Computed values

| Compound | Space group | experiment | Functional | Result |
|---|---|---|---|---|
| Ag7NbS6 | P1 | - | r²SCAN shifted to the HSE06 gap | refractive index at long wavelengths 2.84; electronic permittivity 8.07; refractive index at 589 nm 3.41; birefringence at long wavelengths 0.139; birefringence at 589 nm 0.272; onset of direct absorption at 1 per μm 1.66 eV |
| Cs2KAlBi2 | Ibam | - | r²SCAN shifted to the HSE06 gap + spin-orbit coupling | refractive index at long wavelengths 2.97; electronic permittivity 8.82; refractive index at 589 nm 3.31; birefringence at long wavelengths 0.273; birefringence at 589 nm 0.614; onset of direct absorption at 1 per μm 0.88 eV |
| Rb3NdAc2Te6 | C2/m | - | r²SCAN+rVV10 shifted to the HSE06 gap | refractive index at long wavelengths 2.37; electronic permittivity 5.60; refractive index at 589 nm 2.60; birefringence at long wavelengths 0.126; birefringence at 589 nm 0.208; onset of direct absorption at 1 per μm 2.81 eV |
| Ta2FeNiSn2 | I-42d | - | r²SCAN shifted to the HSE06 gap | refractive index at long wavelengths 4.47; electronic permittivity 20.0; refractive index at 589 nm 6.84; birefringence at long wavelengths 0.045; birefringence at 589 nm 0.155; onset of direct absorption at 1 per μm 1.61 eV |
| KAgFe2Br8 | P-3 | - | r²SCAN+U+rVV10 shifted to the HSE06 gap | refractive index at long wavelengths 2.04; electronic permittivity 4.15; refractive index at 589 nm 2.28; birefringence at long wavelengths 0.025; birefringence at 589 nm 0.082; onset of direct absorption at 1 per μm 2.44 eV |
| KAuBrCl2 | C2/m | - | r²SCAN+rVV10 shifted to the HSE06 gap | refractive index at long wavelengths 2.26; electronic permittivity 5.10; refractive index at 589 nm 2.95; birefringence at long wavelengths 0.591; birefringence at 589 nm 2.218; onset of direct absorption at 1 per μm 1.64 eV |
| C14H26AuF6N10Ni2O4P | P-1 | - | r²SCAN+rVV10 shifted to the HSE06 gap | refractive index at long wavelengths 1.59; electronic permittivity 2.53; refractive index at 589 nm 1.61; birefringence at long wavelengths 0.100; birefringence at 589 nm 0.106; Abbe number 36 |
| titanium(III) oxide (Ti2O3) | Immm | Ti2O3 (R-3c): electronic permittivity 31.2 (in the basal plane, IR reflectance oscillator fit) | r²SCAN+U shifted to the HSE06 gap | refractive index at long wavelengths 2.20; electronic permittivity 4.85; refractive index at 589 nm 2.33; birefringence at long wavelengths 0.050; birefringence at 589 nm 0.077; onset of direct absorption at 1 per μm 1.96 eV |